DFT-r2SCAN predicts that Ti2AlB6 [P6/mmm] has an ε1 at 633 nm of 3.5 and an Im(ε) at 633 nm of 22. DFT-r2SCAN predicts that Ca6RhGa2 [P-62m, No. 189] has an ε1 at 633 nm of -9.5 and an Im(ε) at 633 nm of 14.